DFT results

compound; symmetry; system; method; remark; result
L12 Ni3Sn; Pm-3m; -; PBEsol+DMFT; -; "largest lasting magnetic moment of any d shell in the paramagnetic regime 0.093 μ_B; largest instantaneous d-shell moment m_inst 0.986 μ_B; quasiparticle mass renormalization 1.605"
Mn3Pt; No. 115; +1.6% [100] uniaxial strain; PBEsol+DMFT; -; "largest lasting magnetic moment of any d shell in the paramagnetic regime 3.007 μ_B; largest instantaneous d-shell moment m_inst 3.320 μ_B"
hexagonal nickel nitride; -; ε_biax = +3% in the (10-10) plane; PBEsol+DMFT; -; "largest lasting magnetic moment of any d shell in the paramagnetic regime 0.111 μ_B; largest instantaneous d-shell moment m_inst 1.075 μ_B; quasiparticle mass renormalization 1.575"
PdGeF6; No. 166; -; PBEsol+DMFT; -; "largest lasting magnetic moment of any d shell in the paramagnetic regime 0.049 μ_B; largest instantaneous d-shell moment m_inst 1.026 μ_B"
NbCo2; P63/mmc; -3% biaxial strain in the (10-10) plane; PBEsol+DMFT; -; "largest lasting magnetic moment of any d shell in the paramagnetic regime 0.344 μ_B; largest instantaneous d-shell moment m_inst 1.746 μ_B; quasiparticle mass renormalization 1.417"
Ir2Co3PtAl2; No. 47; ε_biax = +1% in the (001) plane; PBEsol+DMFT; -; "largest lasting magnetic moment of any d shell in the paramagnetic regime 0.764 μ_B; largest instantaneous d-shell moment m_inst 1.617 μ_B; quasiparticle mass renormalization 1.829"
Sc4RhCu2In; No. 166; -; PBEsol+DMFT; -; "largest lasting magnetic moment of any d shell in the paramagnetic regime 0.015 μ_B; largest instantaneous d-shell moment m_inst 1.183 μ_B; quasiparticle mass renormalization 1.004"
C12H12F4CuN2; No. 2; -; PBEsol+DMFT; -; "largest lasting magnetic moment of any d shell in the paramagnetic regime 0.919 μ_B; largest instantaneous d-shell moment m_inst 0.972 μ_B"
Y2NiZn3; No. 25; -; PBEsol+DMFT; -; "largest lasting magnetic moment of any d shell in the paramagnetic regime 0.050 μ_B; largest instantaneous d-shell moment m_inst 0.985 μ_B; quasiparticle mass renormalization 1.049"
CrB-type niobium monoboride; -; -; PBEsol+DMFT; -; "largest lasting magnetic moment of any d shell in the paramagnetic regime 0.000 μ_B; largest instantaneous d-shell moment m_inst 1.683 μ_B; quasiparticle mass renormalization 1.070"
TiSn3SSe7; P3m1; -; PBEsol+DMFT; -; "largest lasting magnetic moment of any d shell in the paramagnetic regime 0.028 μ_B; largest instantaneous d-shell moment m_inst 1.437 μ_B"
HfMn2P2; No. 139; -; PBEsol+DMFT; -; "largest lasting magnetic moment of any d shell in the paramagnetic regime 0.276 μ_B; largest instantaneous d-shell moment m_inst 1.832 μ_B; quasiparticle mass renormalization 1.319"
NiTlSe; No. 12; lattice fixed to that of PtTlSe; PBEsol+DMFT; -; "largest lasting magnetic moment of any d shell in the paramagnetic regime 0.107 μ_B; largest instantaneous d-shell moment m_inst 0.996 μ_B; quasiparticle mass renormalization 1.324"
Pd3Se4; No. 227; -; PBEsol+DMFT; -; "largest lasting magnetic moment of any d shell in the paramagnetic regime 0.041 μ_B; largest instantaneous d-shell moment m_inst 0.963 μ_B; quasiparticle mass renormalization 1.060"
MnPt6In; No. 123; -; PBEsol+DMFT; -; "largest lasting magnetic moment of any d shell in the paramagnetic regime 3.877 μ_B; largest instantaneous d-shell moment m_inst 3.993 μ_B"
VFeIrNi; No. 47; -; PBEsol+DMFT; -; "largest lasting magnetic moment of any d shell in the paramagnetic regime 0.978 μ_B; largest instantaneous d-shell moment m_inst 2.018 μ_B; quasiparticle mass renormalization 1.952"
MnCr2TiSe6; No. 146; -; PBEsol+DMFT; -; "largest lasting magnetic moment of any d shell in the paramagnetic regime 4.608 μ_B; largest instantaneous d-shell moment m_inst 4.655 μ_B"
MnFe2Sn3; No. 65; -; PBEsol+DMFT; -; "largest lasting magnetic moment of any d shell in the paramagnetic regime 2.918 μ_B; largest instantaneous d-shell moment m_inst 3.205 μ_B"
MnFe3; No. 51; +3% [100] uniaxial strain; PBEsol+DMFT; -; "largest lasting magnetic moment of any d shell in the paramagnetic regime 1.720 μ_B; largest instantaneous d-shell moment m_inst 2.573 μ_B"
L10 iron platinum; -; [110], [001] shear strain component = +3%; PBEsol+DMFT; -; "largest lasting magnetic moment of any d shell in the paramagnetic regime 2.663 μ_B; largest instantaneous d-shell moment m_inst 2.867 μ_B"
ScMn3Pd12; No. 123; -; PBEsol+DMFT; doubtful: differences from other cells or methods may come from unequal k-meshes, smearings or other settings; "largest lasting magnetic moment of any d shell in the paramagnetic regime 4.072 μ_B; largest instantaneous d-shell moment m_inst 4.158 μ_B"
MoCo4Pt; F-43m; +1% biaxial strain in the (001) plane; PBEsol+DMFT; -; "largest lasting magnetic moment of any d shell in the paramagnetic regime 0.502 μ_B; largest instantaneous d-shell moment m_inst 1.800 μ_B; quasiparticle mass renormalization 1.701"
Ru2NiSn; No. 123; -; PBEsol+DMFT; -; "largest lasting magnetic moment of any d shell in the paramagnetic regime 0.149 μ_B; largest instantaneous d-shell moment m_inst 1.492 μ_B; quasiparticle mass renormalization 1.387"
NaAu3MnTe4; No. 215; -; PBEsol+DMFT; -; "largest lasting magnetic moment of any d shell in the paramagnetic regime 3.849 μ_B; largest instantaneous d-shell moment m_inst 3.961 μ_B"
Nb2MnFeIr2Al2; No. 115; ε_biax = +0.75% in the (001) plane; PBEsol+DMFT; -; "largest lasting magnetic moment of any d shell in the paramagnetic regime 1.070 μ_B; largest instantaneous d-shell moment m_inst 1.911 μ_B; quasiparticle mass renormalization 2.552"
Mn3Ni7; No. 12; -; PBEsol+DMFT; not the ground state; "largest lasting magnetic moment of any d shell in the paramagnetic regime 3.503 μ_B; largest instantaneous d-shell moment m_inst 3.670 μ_B"
delafossite RhPdO2; -; -2.4% [0001] uniaxial strain, lateral dimensions fixed; PBEsol+DMFT; -; "largest lasting magnetic moment of any d shell in the paramagnetic regime 0.068 μ_B; largest instantaneous d-shell moment m_inst 1.034 μ_B; quasiparticle mass renormalization 1.234"
Fe5Al3; Im-3m; +1% biaxial strain in the (001) plane; PBEsol+DMFT; -; "largest lasting magnetic moment of any d shell in the paramagnetic regime 2.131 μ_B; largest instantaneous d-shell moment m_inst 2.482 μ_B"
Nb2Co4Pt3; No. 164; -; PBEsol+DMFT; -; "largest lasting magnetic moment of any d shell in the paramagnetic regime 1.005 μ_B; largest instantaneous d-shell moment m_inst 1.738 μ_B; quasiparticle mass renormalization 2.140"
LiRu2P; No. 63; -; PBEsol+DMFT; -; "largest lasting magnetic moment of any d shell in the paramagnetic regime 0.080 μ_B; largest instantaneous d-shell moment m_inst 1.463 μ_B; quasiparticle mass renormalization 1.169"
lanthanum chromate(V); No. 88; -; PBEsol+DMFT; -; "largest lasting magnetic moment of any d shell in the paramagnetic regime 0.966 μ_B; largest instantaneous d-shell moment m_inst 1.806 μ_B; quasiparticle mass renormalization 2.187"
CsCl-type iron monoaluminide; -; -1% [110] uniaxial strain; PBEsol+DMFT; -; "largest lasting magnetic moment of any d shell in the paramagnetic regime 0.574 μ_B; largest instantaneous d-shell moment m_inst 1.721 μ_B; quasiparticle mass renormalization 1.733"